| formula | system | theory | remark | energy of the final state relative to the neutral dangling bond alone and H2 in the gas [eV] |
|---|---|---|---|---|
| an N dangling bond (backed by two Si) near the interface of Si2N2O on Si(001) | 3.2 Å into the amorphous Si2N2O from interface 2, total charge 0, reaction: N• + H2 → N-H + H | LC-ωPBE | one path at one site in one model; only one step of a longer route, starting from an intermediate; not checked against measurements | -0.49 |